{"compound": "Sr2NiRuO6", "space_group": "I4/m", "method": "r²SCAN+U", "resistivity times mean free path along worst axis [×10⁻¹⁶ Ω m²]": 33.5, "spin polarisation of current [%]": 100}
{"compound": "V2Ni5Ir2", "space_group": "P-1", "method": "r²SCAN", "resistivity times mean free path along worst axis [×10⁻¹⁶ Ω m²]": 17.2}
{"compound": "CaPd2As2", "space_group": "P4/mmm", "method": "r²SCAN", "resistivity times mean free path along worst axis [×10⁻¹⁶ Ω m²]": 18.5}
{"compound": "BaSnSb2", "space_group": "I4/mcm", "method": "r²SCAN+rVV10", "resistivity times mean free path along worst axis [×10⁻¹⁶ Ω m²]": 113}
{"compound": "Y3Sc4", "space_group": "Immm", "method": "r²SCAN", "resistivity times mean free path along worst axis [×10⁻¹⁶ Ω m²]": 51.6}
{"compound": "CaMgZn", "space_group": "P21/c", "method": "r²SCAN", "resistivity times mean free path along worst axis [×10⁻¹⁶ Ω m²]": 24.4}
{"compound": "NdNi2Sb2", "space_group": "P4/nmm", "method": "r²SCAN", "resistivity times mean free path along worst axis [×10⁻¹⁶ Ω m²]": 27.0}
{"compound": "CaCu10In", "space_group": "Pmmm", "method": "r²SCAN", "resistivity times mean free path along worst axis [×10⁻¹⁶ Ω m²]": 13.0}
{"compound": "V4ZnAl", "space_group": "P4/mmm", "method": "r²SCAN", "resistivity times mean free path along worst axis [×10⁻¹⁶ Ω m²]": 138}
{"compound": "LaPdP", "space_group": "P63/mmc", "method": "r²SCAN", "resistivity times mean free path along worst axis [×10⁻¹⁶ Ω m²]": 169}
{"compound": "barium monosilicide", "space_group": "Cmcm", "method": "r²SCAN", "resistivity times mean free path along worst axis [×10⁻¹⁶ Ω m²]": 148}
{"compound": "ThCo2Ge2", "space_group": "I4/mmm", "method": "r²SCAN", "resistivity times mean free path along worst axis [×10⁻¹⁶ Ω m²]": 16.1, "spin polarisation of current [%]": 37}
{"compound": "YNiRh2B", "space_group": "P4/mmm", "method": "r²SCAN", "resistivity times mean free path along worst axis [×10⁻¹⁶ Ω m²]": 135}
{"compound": "La2IrAl3", "space_group": "P63/mmc", "method": "r²SCAN", "resistivity times mean free path along worst axis [×10⁻¹⁶ Ω m²]": 41.0, "spin polarisation of current [%]": 16}
{"compound": "Zr6Rh5Pd", "space_group": "Immm", "method": "r²SCAN", "resistivity times mean free path along worst axis [×10⁻¹⁶ Ω m²]": 13.4}
{"compound": "UIrGa", "space_group": "P-62m", "method": "r²SCAN", "resistivity times mean free path along worst axis [×10⁻¹⁶ Ω m²]": 90.8}
{"compound": "Sr2Cu4SnGe3", "space_group": "P-4m2", "method": "r²SCAN", "resistivity times mean free path along worst axis [×10⁻¹⁶ Ω m²]": 18.6}
{"compound": "Hf3Ni2Zn9", "space_group": "Immm", "method": "r²SCAN", "resistivity times mean free path along worst axis [×10⁻¹⁶ Ω m²]": 23.2}
{"compound": "YTa2Si2", "space_group": "I4/mmm", "method": "r²SCAN", "resistivity times mean free path along worst axis [×10⁻¹⁶ Ω m²]": 34.7}
{"compound": "Co2GaGe2", "space_group": "P-3m1", "method": "r²SCAN", "resistivity times mean free path along worst axis [×10⁻¹⁶ Ω m²]": 29.9}
{"compound": "LaIr2Sn4", "space_group": "Pnma", "method": "r²SCAN", "resistivity times mean free path along worst axis [×10⁻¹⁶ Ω m²]": 129}
{"compound": "Sc6ZnAs2", "space_group": "P-62m", "method": "r²SCAN", "resistivity times mean free path along worst axis [×10⁻¹⁶ Ω m²]": 54.9, "spin polarisation of current [%]": 45}
{"compound": "SrAgZn", "space_group": "Pnma", "method": "r²SCAN", "resistivity times mean free path along worst axis [×10⁻¹⁶ Ω m²]": 23.8}
{"compound": "La6RuRhIn2", "space_group": "R-3", "method": "r²SCAN", "resistivity times mean free path along worst axis [×10⁻¹⁶ Ω m²]": 36.9}